We ran DFT-r2SCAN on Sc4Au3In in R-3m (+1% equibiaxial strain in (10-10)) and found that its a is 4.818 Å, its lattice parameter c is 23.99 Å, its D_calc is 9.059 g/cm^3, its ⟨dNN⟩ is 2.886 Å, its d_min(Sc–first shell) is 2.849 Å and its largest Sc–ligand distance in the first coordination shell is 3.641 Å.

We ran DFT-r2SCAN on Al4NAs3 in Amm2 (+1% biaxial strain in the (010) plane) and found that its a is 3.821 Å, its lattice constant b is 7.562 Å, its lattice parameter c is 10.77 Å, its D_calc is 3.700 g/cm^3, its ⟨dNN⟩ is 2.195 Å and its d_min(As–first shell) is 2.356 Å.

When SnGeSiO6 in P312 is calculated with DFT-r2SCAN, the a is 4.762 Å, the lattice parameter c is 4.398 Å, the D_calc is 6.065 g/cm^3, the ⟨dNN⟩ is 1.827 Å, the d_min(Sn–first shell) is 2.088 Å and the largest Sn–ligand distance in the first coordination shell is 2.088 Å.

We ran DFT-r2SCAN on β-Ga2O3 in C2/m (-1% biaxial strain in the (001) plane) and found that its a is 12.13 Å, its lattice constant b is 3.009 Å, its lattice parameter c is 5.844 Å, its D_calc is 6.007 g/cm^3, its ⟨dNN⟩ is 1.856 Å and its d_min(O–first shell) is 1.831 Å. Measurements on Ga2O3 (C2/m) find a = 4.982, c = 13.433 Å (298 K, on the paper's own axes). Measurements on unstrained Ga2O3 (β, C2/m) find a density of 5.88 g/cm³ (X-ray density).